Simulation summary

Mg on Ta's site in B-Ta2O5 (C2/c) was studied in r²SCAN (remark: this charge state isn't settled), where its shortest Mg–O bond length, q = -3 equals 1.96 Å and its magnesium displacement from the lattice site in the -3 charge state equals 0.07 Å.

Within HSE06, a Mg substitutional on Ge (Mg_Ge) in rutile GeO₂ (P4₂/mnm) is found to have a shortest Mg–O bond length, q = 0 of 1.97 Å, a magnesium displacement from the lattice site in the 0 charge state of 0.00 Å, a shortest Mg–O bond length, q = -1 of 1.94 Å, a magnesium displacement from the lattice site in the -1 charge state of 0.07 Å, a shortest Mg–O bond length, q = -2 of 1.99 Å and a magnesium displacement from the lattice site in the -2 charge state of 0.00 Å.

Mg at an interstitial site (Mgᵢ) in ferroelectric orthorhombic HfO₂ was studied in r²SCAN (remark: this charge state isn't settled), where its shortest Mg–O bond length, q = -2 equals 1.93 Å.

Within r²SCAN, Mg at an interstitial site (Mgᵢ) in cubic Y₂O₃ (remark: this charge state isn't settled) is found to have a shortest Mg–O bond length, q = +1 of 1.90 Å and a shortest Mg–O bond length, q = 0 of 1.88 Å.

Within DD-RSH-CAM, Mg at an interstitial site (Mgᵢ) in tetragonal rutile SnO₂ is found to have a shortest Mg–O bond length, q = +2 of 1.87 Å.

A Mg substitutional on W (Mg_W) in WO₃ (P2₁/c) was studied in DD-RSH-CAM (remark: this charge state isn't settled), where its shortest Mg–O bond length, q = +2 equals 1.81 Å, its magnesium displacement from the lattice site in the +2 charge state equals 1.02 Å, its shortest Mg–O bond length, q = +1 equals 1.87 Å, its magnesium displacement from the lattice site in the +1 charge state equals 0.65 Å, its shortest Mg–O bond length, q = 0 equals 1.83 Å and its magnesium displacement from the lattice site in the 0 charge state equals 0.72 Å.

A Mg substitutional on Al (Mg_Al) in Y₃Al₅O₁₂ garnet (site 16a, first coordination shell 6 × O, average site–O distance 1.92 Å) was studied in r²SCAN, where its shortest Mg–O bond length, q = 0 equals 1.99 Å and its magnesium displacement from the lattice site in the 0 charge state equals 0.09 Å.

Within DD-RSH-CAM, Mg on Pb's site in tetragonal PbTiO3 (P4mm) is found to have a shortest Mg–O bond length, q = 0 of 1.99 Å and a magnesium displacement from the lattice site in the 0 charge state of 0.82 Å.

Within DD-RSH-CAM, Mg at an interstitial site (Mgᵢ) in sinoite (Si₂ON₂) is found to have a shortest Mg–O bond length, q = +2 of 2.19 Å and a shortest Mg–O bond length, q = 0 of 1.89 Å.

A Mg substitutional on Be (Mg_Be) in alpha-BeO was studied in r²SCAN (remark: this charge state isn't settled), where its shortest Mg–O bond length, q = +1 equals 1.85 Å and its magnesium displacement from the lattice site in the +1 charge state equals 0.11 Å.

Mg at an interstitial site (Mgᵢ) in tetragonal perovskite BaTiO₃ was studied in DD-RSH-CAM (remark: the perfect host is probably unstable at 0 K), where its shortest Mg–O bond length, q = +2 equals 1.91 Å and its shortest Mg–O bond length, q = +1 equals 1.90 Å.

Mg at an interstitial site (Mgᵢ) in bixbyite In₂O₃ was studied in r²SCAN, where its shortest Mg–O bond length, q = +2 equals 2.09 Å.

Within r²SCAN, a Mg substitutional on Zr (Mg_Zr) in ZrSiO₄ (I4₁/amd) (remark: this charge state isn't settled) is found to have a shortest Mg–O bond length, q = +1 of 1.87 Å and a magnesium displacement from the lattice site in the +1 charge state of 0.38 Å.

Mg at an interstitial site (Mgᵢ) in ferroelectric LiNbO₃ was studied in HSE06 (remark: the guest may have taken a host atom's site), where its shortest Mg–O bond length, q = +2 equals 2.04 Å and its shortest Mg–O bond length, q = +1 equals 2.04 Å.

A Mg substitutional on Hf (Mg_Hf) in HfZrO₄ (P1̄) (ordered alloy) was studied in r²SCAN, where its shortest Mg–O bond length, q = 0 equals 2.04 Å, its magnesium displacement from the lattice site in the 0 charge state equals 0.24 Å, its shortest Mg–O bond length, q = -1 equals 2.01 Å and its magnesium displacement from the lattice site in the -1 charge state equals 0.18 Å.

Within HSE06, interstitial Mg in ZnInGaO4 (R3m) is found to have a shortest Mg–O bond length, q = +2 of 2.03 Å.

A Mg substitutional on Ti (Mg_Ti) in cubic SrTiO₃ (Pm3̄m) was studied in HSE06, where its shortest Mg–O bond length, q = 0 equals 1.93 Å, its magnesium displacement from the lattice site in the 0 charge state equals 0.21 Å, its shortest Mg–O bond length, q = -2 equals 2.03 Å and its magnesium displacement from the lattice site in the -2 charge state equals 0.00 Å.

Within HSE06, Mg at an interstitial site (Mgᵢ) in rutile (TiO₂) is found to have a shortest Mg–O bond length, q = +2 of 1.87 Å and a shortest Mg–O bond length, q = +1 of 1.87 Å.

A Mg substitutional on Si (Mg_Si) in α-quartz SiO₂ was studied in HSE06 (remark: this charge state isn't settled), where its shortest Mg–O bond length, q = -2 equals 1.88 Å and its magnesium displacement from the lattice site in the -2 charge state equals 0.19 Å.